crystal  case  theory  remark  result
amorphous In-Zn oxide (In:Zn = 2:1)  O atom (bonded to 2 In and 2 Zn; 3.52 Å from the defect) at an O vacancy holding one H (charge -1; as H on metal; the missing O was bonded to 2 In and 1 Zn; nearest metals In at 1.4 Å, In at 2.0 Å, Zn at 3.1 Å, Zn at 3.2 Å and In at 3.7 Å)  DFT (r2SCAN)  such values missed their lab check; a learned potential made the glass; metals trap two of the electrons, and in HSE06 such forms are almost never as stable as charge +1; includes a lasting rearrangement of the glass; the sign means little, as η is near 1  quadrupole coupling C_Q of ¹⁷O -1.94 MHz; field-gradient asymmetry η 0.98
amorphous ternary oxide containing indium and gallium in a mole ratio of 1 to 5  O atom (bonded to 3 Ga; to 4 Ga without the defect; 2.92 Å from the defect) at an O vacancy (charge 0; the missing O was bonded to 3 Ga; nearest metals Ga at 1.4 Å, Ga at 1.7 Å, Ga at 2.1 Å, Ga at 3.1 Å and Ga at 3.6 Å)  DFT (r2SCAN)  such values missed their lab check; a learned potential made the glass  quadrupole coupling C_Q of ¹⁷O 5.24 MHz; field-gradient asymmetry η 0.37
amorphous multicomponent oxide with In, Ga and Zn cations in a mole ratio of 2:3:1  O atom (bonded to 2 Ga and 1 Zn at 1.81 to 2.11 Å), undefected host, quenched structure no. 3  r2SCAN with semicore states  such values missed their lab check; a learned potential made the glass  quadrupole coupling C_Q of ¹⁷O -4.26 MHz
amorphous ternary oxide containing indium and zinc in a mole ratio of 5 to 1  O atom (bonded to 4 In at 2.12 to 2.54 Å), undefected host, quenched structure no. 5  r2SCAN with semicore states  such values missed their lab check; a learned potential made the glass  quadrupole coupling C_Q of ¹⁷O 2.95 MHz